Computed values

[LDA] In1 Ni4 U1 [No. 216], Ge incorporated on the In sublattice (Ge_In), substituted fraction x = 1/4 (remark: doubtful): total magnetic moment per cell = 0.005 Bohr magnetons
[HSE06] WC-type ZrTe, Ca incorporated on the Zr sublattice (Ca_Zr), 12.5% Ca substitution: DOS within ~0.4 eV of EF = 0.374 states/eV per atom